According to harmonic transition-state theory on RPBE//rev-vdW-DF2, the H₂O* + Cl* -> HCl* + OH* step on the Al-terminated NiAl(100) slab (remark: freeing the products takes more than this barrier; a lower minimum lies just before the saddle; no saddle, and the path may rise further; a reactant or product has no intact minimum) has a log10 of the forward rate constant in s⁻¹ at 200 °C, per site at unit coverages of 6.1, a log10 of the forward rate constant in s⁻¹ at 300 °C, per site at unit coverages of 7.3 and a log10 of the forward rate constant in s⁻¹ at 400 °C, per site at unit coverages of 8.1.
According to HSE06 (relaxed in HSE06), F on O's site in amorphous InGaZnO4 of low density (4.75 g/cm³) (at an O site originally bonded to Ga at 1.83 Å, Zn at 2.00 Å, In at 2.06 Å) (remark: a learned potential made the glass; not checked against measurements; one site in one model) has a Fermi level, counted upwards from the conduction band minimum, at which the ion takes two electrons and parts into a neutral O vacancy and a distant ion (charge +1) of 0.04 eV.